{"compound": "c-boron nitride", "system": "S–vacancy defect pair (S_N–V_B), charge +1, spin 1/2, about Cs symmetry, nucleus: B with 4 N at 1.55 to 1.58 Å, 1.55 Å from the atom with the most spin, mean of 2 alike", "method": "r2SCAN on HSE06 geometries", "remark": "may be spin-contaminated; in a test radical the isotropic part was over 25% off the all-electron value", "isotropic ¹¹B hyperfine coupling constant [MHz]": -18.7, "axial part b of the boron-11 hyperfine tensor (where A∥ = a + 2b) [MHz]": 2.44}